rev-vdW-DF2 gives the splitting of surface-bound CoO into adsorbed cobalt and oxygen atoms on Co(0001) (remark: the saddle has no imaginary mode on a rigid slab) a Co-O distance in the transition state (breaking bond) of 2.39 Å, a net Bader charge on the adsorbate in the transition state of -0.73 e and a zero-point correction to the forward barrier of 0.00 eV.